Calculated properties

Within r2SCAN on r2SCAN+rVV10 geometries, a freestanding (001)-oriented tetragonal HfO₂ (P42/nmc) thin film with a thickness of 2 cation layers (2 adsorbed H₂O per face per 25 Å² surface unit cell, indices based on a 3.6 × 3.6 × 5.2 Å unit cell) (remark: not checked against measurements; it may have no barrier to the lower form; only metastable) is found to have an energy relative to the bulk monoclinic (P21/c) phase and free H2O at 0 K of 141.1 meV per cation.

Within r2SCAN+rVV10, a free-standing (011) film of 8 cation layers cut from antipolar orthorhombic (Pbca) Hf0.5Zr0.5O2 (indexed on a 10.0 × 5.2 × 5.1 Å cell, Hf and Zr in alternate planes, with 6 H2O taken up on each face per 73 Å² cell) (remark: not checked against measurements) is found to have an energy relative to the bulk monoclinic (P21/c) phase and free H2O at 0 K of -7.0 meV per cation and an energy of the crystal that it was cut from relative to the bulk monoclinic (P21/c) phase of 21.6 meV per cation.